Simulation summary

According to r²SCAN, Al$_2$Cu$_6$CoRu$_3$ (Cm) (uniaxially strained by +3% along [010]) (remark: doubtful) has an average volume per atom of 12.5 Å3/atom.

According to PBEsol, WCu3 (Fm-3m) (-1.2% biaxial strain in the (001) plane) has an average Fermi velocity of 3.425 10⁵ m/s, a ΔE vs. the undeformed cell of 0.378 meV/atom and an avg. in-plane stress (+ = tension) of -0.263 GPa.

At the r²SCAN level, Ir$_7$Nb$_5$ (Pmm2) (P = 4 GPa) shows a distance from iridium to the furthest atom in its first coordination sphere of 2.904 Å and a volume strain ε$_V$ of -1.363 %.

At the HSE06+D3 level, CO2-III (Cmce) (remark: doubtful: two programs disagree under rVV10) shows a unit cell dimension a of 5.582 Å and a lattice constant b of 4.973 Å.

According to r²SCAN, CuAg$_3$Br$_8$ (R$\bar{3}$m) (P = 4 GPa) has a calculated band gap of 0.00 eV.

According to r²SCAN, Sn$_2$TiTaSe$_8$ (C2/m) has an E$_f$ of -0.73 eV per atom.

At the r²SCAN level, CuYBaTe$_3$ (Cmcm) shows an E$_f$ of -1.49 eV per atom.

At the mBEEF level, Hg$_2$MgSSe$_2$ (Cmc2$_1$) shows an E$_f$ of -0.62 eV per atom.

At the PBEsol level, HgZn$_7$Se$_7$Te (P3m1) (uniaxially strained by +1% along [0001]) (remark: doubtful: the gap is so narrow that the bands may be crossed or inverted) shows a calculated band gap of 0.08 eV.

According to rev-vdW-DF2, AlSbSe$_2$Te (P3m1) has an average volume per atom of 25.8 Å3/atom.

At the r²SCAN level, M'-TaYO$_4$ (shear strain of +1.2% between the [010] and [001] directions) shows an effective mass of electrons of 1.71 mₑ.

At the r²SCAN level, NiHfGe (P$\bar{6}$2m) shows a calculated band gap of 0.00 eV.

At the PBEsol level, an atomically thin sheet of Mo$_2$WS$_6$ (both in-plane lattice constants changed by +1.5%) shows an effective mass of electrons of 0.37 mₑ.

According to HSE06, LaYSiN2O2 (P3m1) has a calculated band gap of 2.18 eV.

According to PBEsol, Ca2La3YO8 (Amm2) has an effective mass of electrons of 0.63 mₑ.

According to rMS-RPBEl, LuNiZn4 (F-43m) has a density of states within about 0.2 eV of the Fermi energy of 0.600 states/eV per atom.